GGA-PBEsol gives the band of the Hf-Cl stretch of Cl bonded to Hf (one mode per cell) at the reacting site after the step MoCl5 → MoCl4* + Cl* on bare monoclinic HfO2(-111) (1.3 nm² cell) (remark: the product may have lower forms) a mean bond distance of the stretching bonds of 2.385 Å.

HSE gives the nitrogen vacancy next to a gallium-on-aluminum substitution (VN–GaAl) in w-AlN (spin magnetic moments of 0 and 1 μB in charge states +3 and +2, respectively) (remark: such values missed their lab check) an E(q = +3, Req of q = +2) − E(q = +3, Req of q = +3) of 1.07 eV, a S (q = +3, from the q = +2 geometry) of 32, a 1D effective phonon energy ħΩ, charge +3, +3/+2 CCD of 29 meV, an E(q = +2, Req of q = +3) − E(q = +2, Req of q = +2) of 1.19 eV, a S (q = +2, from the q = +3 geometry) of 33 and a 1D effective phonon energy ħΩ, charge +2, +3/+2 CCD of 32 meV.

rev-vdW-DF2 gives Ge adatom on bare WC(0001), W-terminated (remark: the same calculation in r2SCAN+rVV10 missed its lab check on barriers) a hopping diffusion barrier E_hop along the lowest-barrier direction of 0.363 eV.

ωB97M-V//ωB97X-D3(BJ) gives the gas-phase dissociation Mo(NMe2)⁺ → Mo + NMe2⁺ (rearranged) (remark: not checked against measurements) a dissociation energy D_0 of 1.80 eV.

CCSD(T)//ωB97M-V predicts that the gas-phase reaction Bi(iPr)3 → BiH(iPr)2 + propene (remark: not checked against measurements) has a single-step enthalpy barrier at 298 K of 215.9 kJ/mol.

ωB97M-V/SMD//B3LYP-D4 predicts that the Si-N cleavage reaction in the SiN_x wet etch by aqueous HF (model cluster Si(OH)3-NHSi(NH2)3) (associative pathway, 3 additional explicit waters, etchant concentration 1 mol/L) (remark: this method missed its lab check) has an E_elec(RC) rel. to isolated reactants of -83.0 kJ/mol, an electronic energy ΔE of the first TS (formation of the silicon-fluorine bond) with the isolated reactants as zero of -32.2 kJ/mol, a ΔE_elec of the intermediate (adduct) vs. separated reactants of -87.9 kJ/mol, an electronic energy of the second saddle point (Si-N breaking) relative to the separated-reactant asymptote of -77.9 kJ/mol and an electronic energy of the product complex relative to the isolated reactants of -89.1 kJ/mol.

LAK on r²SCAN geometries gives an In atom (bonded to 5 O; to 6 O without the defect; 2.88 Å from the defect) at an O vacancy (charge 0; the missing O was bonded to 3 In and 1 Zn; nearest metals Zn at 1.6 Å, In at 2.0 Å, In at 2.0 Å, In at 2.9 Å and In at 3.1 Å) in a-InZnO (In:Zn = 1:1) (remark: such values missed their lab check, which had only other elements; a learned potential made the glass) a ¹¹⁵In NMR quadrupolar coupling parameter C_Q of 140 MHz.

HSE gives Cu on Hf's site in HfSiO4 (I41/amd) (charge -1, spin 1, about C2v symmetry, nucleus: O with 1 Si at 1.63 Å, 1 Cu at 2.00 Å and 1 Hf at 2.14 Å, 2.0 Å from the atom with the most spin, mean of 2 alike) a site-projected net spin of p character (PAW sphere) of 0.205 electrons.

r²SCAN gives a Zn atom (bonded to 4 O at 1.90 to 2.01 Å) in non-crystalline In–Ga–Zn oxide with [In]:[Ga]:[Zn] = 5:1:3 (pristine, quenched model 5) (remark: such values missed their lab check; a learned potential made the glass) a ⁶⁷Zn quadrupole coupling C_Q (eQV_zz/h) of -16.3 MHz and a quadrupole asymmetry parameter η of 0.65.

HSE gives a silicon-on-indium substitution next to a molybdenum-on-indium substitution (SiIn–MoIn) in bixbyite In2O3 (Ia-3, No. 206) (charge +2, spin 1, on the In site with 6 O at a mean 2.19 Å and the In site with 6 O at a mean 2.19 Å, about C1 symmetry, nucleus: O with 1 Mo at 1.92 Å and 2 In at 2.14 to 2.17 Å, 1.92 Å from the atom with the most spin) a ¹⁷O A_iso of 0.04 MHz, an anisotropic ¹⁷O hyperfine coupling constant b (A∥ = a + 2b) of -5.01 MHz, an oxygen-17 quadrupole coupling constant (QCC) of 4.85 MHz, a η of 0.48, an atomic spin population (Voronoi partitioning) of 0.064 electrons and a site-projected net spin of p character (PAW sphere) of 0.021 electrons.

r²SCAN+rVV10 predicts that a 6-atom Fe cluster on Pt(111) (lowest form found, unreacted with the surface) (remark: this method missed its lab check; includes a change of the slab's own moment; the program warned about an electronic state) has a binding energy per atom relative to isolated adatoms (positive = bound) of -0.02 eV, an adatom detachment energy (one atom, final state an isolated adatom) of 0.03 eV, a per-atom energy with the bulk metal as zero of 0.22 eV, a cluster binding energy per atom with respect to atoms in vacuum (> 0 if bound) of 4.66 eV, a binding energy relative to separate adsorbed clusters of 4 and 2 atoms (positive if bound) of 0.21 eV and a binding energy relative to separate adsorbed clusters of 3 and 3 atoms (positive if bound) of 0.10 eV.

r²SCAN gives a free-standing wire, 0.45 nm across and running along [001], of orthorhombic TiSi2 (Cmcm, No. 63) (wire stoichiometry TiSi3, 4 atoms in the 1D unit cell) (remark: partly reconstructed from the ideal cut; magnetic here, unlike the bulk, perhaps spuriously) a mean bond-length relaxation (d_relaxed − d_ideal)/d_ideal from the ideal cut of -1.9 % and a maximum transverse internuclear separation d_max in the wire of 2.9 Å.

PBE0-D3(BJ) on r²SCAN+rVV10 geometries predicts that the reaction Al-O + HCl → Al-Cl + H-O of one molecule with one Al-O bond in non-crystalline Al2SiO5 (one typical site with d(Al–O) = 1.81 Å, CN(attacked Al) = 4 O, CN(leaving O) = 1 Si + 2 Al, angles at O = 112° and 122° to this bond) (remark: not checked against measurements; a learned potential made the glass; other bonds change too; the search is unsure in glasses with a metal) has a pre-reaction complex (PRC) formation energy from the free gas molecule and the empty glass host of -0.15 eV.

r²SCAN+rVV10 predicts that La/Na co-substituted Sr4Ti3O10 (Ruddlesden-Popper phase, 2 La and 2 Na replacing Sr in 2 f.u.) (lowest arrangement found, stress-free, space group Pc) (remark: not checked against measurements; the Ruddlesden-Popper cell can't hold tilts that may lower it; its symmetry isn't settled) has an average Sr–ligand bond length of 2.678 Å, a d_min of Sr bonds of 2.389 Å, a CN_eff(Sr) of 9.6, a maximum Sr displacement from the ideal position of 0.11 Å, an average Na–ligand bond length of 2.638 Å and a d_min of Na bonds of 2.407 Å.

DD-r²SCAN + one-dimensional multiphonon theory with HSE06 coupling predicts that a zirconium-on-aluminum substitution (ZrAl) in alpha-Al2O3 (spin magnetic moments of 1 and 2 μB in charge states 0 and -1, respectively) (remark: depends on where the coupling is taken; such values missed their lab check badly, and real capture can be far faster) has an electron capture cross-section σn at 300 K via direct multiphonon emission, defect charge q = 0 before capture of 2.4e-16 cm².

r²SCAN ΔSCF predicts that the oxygen vacancy next to a zinc-on-copper substitution (VO–ZnCu) in cubic Cu2O (Pn-3m, No. 224) (charge +1, atom: Zn with 1 O at 1.93 Å and 3 Cu at 2.46 to 2.48 Å, part of the defect) (remark: such values missed their lab check, which had only other elements) has an initial-state Zn 2p binding-energy shift with respect to the Zn_Cu defect with charge +1 of -0.20 eV.

optB88-vdW//rev-vdW-DF2 predicts that the reaction Ru(Me-amd)2(CO)2* → Ru(CH3NC(CH3)NCH2)(Me-amd)(CO)2* + H* on Ru(10-15) precovered with 5.9 NH per nm² (1.69 nm² cell, Me-amd: N,N'-dimethylacetamidinate) (remark: the same calculation in rev-vdW-DF2 missed its lab check on clean surfaces' barriers; the layer rearranges into a higher form than its reference, and a lower one may exist; the search may have missed a lower arrangement of the layer) has an ETS − EIS, with the adsorbed reactant as initial state of 0.74 eV, a TS energy vs. gas-phase reactant of -2.10 eV and a TS energy shift, covered minus clean surface, gas-referenced of 2.57 eV.

RPBE//rev-vdW-DF2 gives the reaction AlH(N(CH3)2)* → AlH* + N(CH3)2* on Al/Cu-terminated θ-CuAl2(101) (remark: this method puts whole depositions too far uphill) a reaction energy with each species adsorbed separately of 0.12 eV.

r²SCAN-D4//ωB97X-D3(BJ) predicts that the gas-phase protonolysis Si(CH3)3(N(CH3)2) + HBr → SiBr(CH3)2(N(CH3)2) + CH4 has a ΔH_rxn at 298 K of -122.9 kJ/mol.

LAK on r²SCAN geometries gives an H atom (of a hydroxyl; nearest O at 0.985 and 1.82 Å; its O has Ga at 1.95 Å (which has 5 O), In at 2.21 Å (5 O)) at interstitial H (charge -1; as a hydroxyl; nearest metals Ga at 2.4 Å, Ga at 2.6 Å, In at 2.6 Å, Ga at 2.7 Å and In at 3.0 Å) in a-InGaO (In:Ga = 1:2) (remark: such values missed their lab check, which had only other elements; a learned potential made the glass; metals trap two of the electrons, and in HSE06 such forms are almost never as stable as charge +1) a ²H quadrupole coupling constant C_Q of 0.229 MHz and a quadrupole asymmetry parameter η of 0.05.

r²SCAN predicts that a free-standing 0.62 nm thick (110) film of CoSi (P213) (12 atomic layers, both faces Si-terminated and cut 0.58 Å above the next Co/Si layer, with 3.7 F atoms/nm² adsorbed in an ordered layer on the top face) (remark: magnetic here, unlike the bulk, perhaps spuriously; functionals differ widely on its moments) has a maximum magnetic moment per atomic site of 1.03 μB, a minimum atomic magnetic moment m_min (negative when opposite to the largest moment) of -0.05 μB and a Σμ_i over all atoms in the 17-atom cell of 3.36 μB.

DD-PBE0 gives the F_O defect in a-In-Ga-Zn-O with a cation ratio of In:Ga:Zn = 4:2:3 (parent site O, CN = 3: Ga (1.83 Å), Zn (2.03 Å), In (2.18 Å)) (remark: a learned potential made the glass; not checked against measurements; one site in one model) a Fermi level, counted upwards from the conduction band minimum, at which the ion takes two electrons and parts into a neutral O vacancy and a distant ion (charge +1) of 0.45 eV.

LAK on r²SCAN geometries predicts that an O atom (bonded to 3 Ga; 3.97 Å from the defect) at an O vacancy holding two H (charge +2; as one H on metal and a hydroxyl; the missing O was bonded to 3 Ga; nearest metals Ga at 1.9 Å, Ga at 1.9 Å, Ga at 3.1 Å, Ga at 3.8 Å and Ga at 3.9 Å) in a-InGaO (In:Ga = 1:5) (remark: such values missed their lab check; a learned potential made the glass) has a ¹⁷O quadrupole coupling constant (C_Q) of 6.53 MHz.

r²SCAN ΔSCF predicts that an O atom (neighbours Ga at 1.94 Å (which has 4 O), Zn at 1.97 Å (4 O), Zn at 2.06 Å (4 O), Zn at 2.13 Å (4 O); 2.93 Å from the defect) at an O vacancy holding one H (charge +1; as H on metal; the missing O was bonded to 1 Ga and 2 Zn; nearest metals Ga at 1.8 Å, Zn at 2.1 Å, Zn at 2.8 Å, Zn at 3.2 Å and Zn at 3.3 Å) in non-crystalline In–Ga–Zn oxide with [In]:[Ga]:[Zn] = 1:1:4 (remark: not checked against measurements; a learned potential made the glass; without the cell's charged background, about 0.2 eV higher per unit of positive charge) has an O 1s XPS binding energy shift vs. the mean over O atoms in the defect-free film of 0.37 eV.

RPBE predicts that Ag diffusion along the Σ9 (221)[1-10] symmetric tilt grain boundary in fcc Rh (remark: the same calculation in r2SCAN missed its lab check) has an Em of the substitutional Ag–Rh vacancy pair along [1-10] of 1.50 eV, an Em of the substitutional Ag–Rh vacancy pair along [11-4] of 1.78 eV, an Em(Ag_i) along [1-10], interstitial or interstitialcy of 1.15 eV and an Em(Ag_i) along [11-4], interstitial or interstitialcy of 1.47 eV.

rev-vdW-DF2 gives an ordered monolayer of the alcohol C10H5F17O (R-OH → RO* + H*, R = 1H,1H,2H,2H-perfluorodecyl, H* on a surface anion) on bare tetragonal SrTiO3(001), TiO2-ended (surface density 1.65 molecules per nm², 1 in each cell) (remark: this kind of calculation missed its lab check; such tilts were far too large) an angle between the chain axis and the surface normal of 69 degrees.

ωB97M-V/SMD//B3LYP-D4 gives the fifth transition state in the aqueous cleavage of the Si-O bond of Si(OH)3-OSi(CH3)3 (a cluster model of a silylated oxide or low-k film) by H3PO4 (3 further explicit waters, etchant at 1 mol/L, associative path; at this point: Si-O breaks) a Wiberg bond index of the Si–O bond to the leaving group of 0.23, an IAO-derived charge of the silicon center of 1.91 e and an IAO charge q(O) of the leaving atom of -0.85 e.

rev-vdW-DF2 predicts that the elementary step SiH(CH3)3* → Si(CH3)3* + H* on Cl-covered Mo(110) with 8.0 preadsorbed Cl atoms per nm² (surface cell area 1.12 nm²) (remark: this method missed its lab check on clean surfaces' barriers; the layer rearranges into a higher form than its reference, and a lower one may exist; the clean surface's value is doubtful) has a TS energy shift, covered minus clean surface, gas-referenced of 0.55 eV.

HSE06 ΔSCF gives a Ga atom (bonded to 3 O at 1.87 to 1.91 Å and 1 N at 1.90 Å; bonded to the added N; 2.6 Å into the amorphous InGaZn4O7 from the interface) at an O vacancy with added N (charge -1; 0.9 Å into the amorphous InGaZn4O7 from the interface) in a stack of a-Al2O3/a-InGaZn4O7 stack (remark: atoms' shifts narrowly missed their lab check; one small model of the interface) a Ga 2p core-level shift relative to the same atom in the defect-free structure of -0.90 eV.

r²SCAN+rVV10 gives the etch step *Zn + *OH + HF(g) → *Zn-F + H2O(g) (HF turning OH into H2O, with its F going to Zn) on a-InGaZnO4, surface OH number density = 6.9 per nm² (1.16 nm² surface cell) (remark: not checked against measurements; a better way to the gas may need less; one patch of a glass that a learned potential made; the saddle covers only part of the step; the surface is metastable, as it has a lower form) a max_(i<j) (Ej − Ei) along the reaction path, including desorption of 1.57 eV.

r²SCAN+rVV10 predicts that a free-standing (110) film of 8 cation layers cut from monoclinic (P21/c) Hf0.5Zr0.5O2 (Hf and Zr in alternate planes, with 3 NH3 taken up on each face per 38 Å² cell) (remark: not checked against measurements) has a surface stress component parallel to the 5.27 Å lattice vector (positive = tensile) of -0.53 N/m, a tension-positive surface stress at right angles to the cell's 5.27 Å side of 0.52 N/m and a surface shear stress magnitude along the 5.27 Å cell vector of 0.20 N/m.

r²SCAN predicts that a Ga atom (bonded to 4 O; 3.16 Å from the defect) at an O vacancy holding one H (charge -1; as H on metal; the missing O was bonded to 3 Ga; nearest metals Ga at 1.5 Å, Ga at 1.8 Å, Ga at 2.2 Å, Ga at 3.3 Å and Ga at 3.4 Å) in amorphous Ga2O3 (a-Ga2O3) (remark: such values missed their lab check; a learned potential made the glass; metals trap two of the electrons) has a ⁷¹Ga quadrupole coupling constant (C_Q) of -25.7 MHz and a quadrupole asymmetry parameter η of 0.71.